Simulation summary

1. rhombohedral Co7Si18 (0001) (R-3m), slab: large: r2SCAN meta-GGA (r2SCAN) adsorption energy for *H -0.85 eV, meta-GGA (r2SCAN) adsorption energy for *S -1.31 eV, difference in adsorption energies (H minus S) at the r²SCAN level 0.46 eV
2. SnO (P213): HSE06 calculated E_g 2.90 eV [experiment: SnO (P4/nmm): band gap = 0.7 eV (indirect, approximate)]
3. CsHf4Ti2Si10Te2 (Pmm2): r2SCAN+rVV10 elongation ratio of the Wulff shape 1.03, flatness of the crystal's equilibrium form 5.17, area fraction of the dominant facet family in the Wulff shape 73 %, weighted surface energy γ̄ (Wulff shape) 0.60 J m-2, nanoparticle formation energy (size 5 nm) -0.543 eV per atom, sphericity of the Wulff shape 0.61
4. orthorhombic CuCrO4 (Pnma): r2SCAN+U+rVV10 ΔE_f -1.34 eV per atom
5. rhombohedral MgThGe3O9 (0001) (R-3): r2SCAN ionization potential (IP) 5.87 eV
6. Ac2CoSi (P-3m1): r2SCAN+rVV10 ΔE_f -0.34 eV per atom
7. trigonal RbY2BiTe2 (01-12) (P-3m1): r2SCAN+rVV10 ionization potential (IP) 4.07 eV
8. ZnUO4 (Cmmm): r2SCAN net spin moment 0.00 μ_B/atom
9. Ca2TiO4 (I4/mmm): HSE06 calculated minimum vertical gap between the valence and conduction bands 3.77 eV
10. monoclinic KBaCaYTe4 (P2/m): r2SCAN+rVV10 ρ_calc 4.68 g cm⁻³, signed distance to the hull of all other phases (positive above) 18 meV per atom, cohesive energy of the solid 4.28 eV per atom
11. orthorhombic N2O (Pnma): rev-vdW-DF2 ΔE_f 0.02 eV per atom
12. triclinic HgSn13Se26 (P-1): r2SCAN+rVV10 G 14 GPa, modulus of elasticity 37 GPa
13. hexagonal RbAu5 (P6/mmm): r2SCAN G 27 GPa, modulus of elasticity 74 GPa
14. trigonal Co8Ga7Ge5 (P3m1): r2SCAN ρ_calc 8.28 g cm⁻³, signed distance to the hull of all other phases (positive above) 25 meV per atom
15. monoclinic AgMo2O7 (P2_1): r2SCAN+U ΔE_f -1.52 eV per atom
16. cubic LaAs (F-43m): r2SCANh net spin moment 0.00 μ_B/atom
17. orthorhombic Sc4GeSe3 (Pnnm): r2SCAN K_0 84 GPa
18. tetragonal V2O5 (P4/n): r2SCAN+U surface V_O formation energy 2.07 eV
19. monoclinic HfTe3 (102) (P2_1/m): r2SCAN+rVV10 (remark: perhaps lowered by a distortion) surface energy σ 0.30 J m-2
20. CuAlSi2P4 (I-4): r2SCAN+rVV10 ρ_calc 3.06 g cm⁻³, signed distance to the hull of all other phases (positive above) -9 meV per atom, cohesive energy of the solid 4.36 eV per atom
21. monoclinic Tl3NdSe3 (P2_1/m): r2SCAN+rVV10 (remark: 4f moments left out) net spin moment 0.00 μ_B/atom
22. tetragonal V2RuAu (001) (P4/nmm): r2SCAN work function Φ 4.36 eV
23. Heusler Co2FeSn: r2SCAN calculated E_g 0.00 eV
24. CsRb(SH)(SeH) (Pm), (100) surface: r2SCAN+rVV10 surface energy σ 0.17 J m-2